| formula | system | functional | remark | S vibrational frequency (lower of two transverse modes, frozen lattice) [cm⁻¹] | S vib. freq. (fixed host, higher of 2 modes ⊥ to path) [cm⁻¹] |
|---|---|---|---|---|---|
| the transition state for diffusion of S into the Ru(10-11) surface | 1.5 S atoms/nm², between its most stable site on the surface and that 2.15 to 4.3 Å deep | rev-vdW-DF2 | the saddle leads to a state with a displaced host atom | 282 | 343 |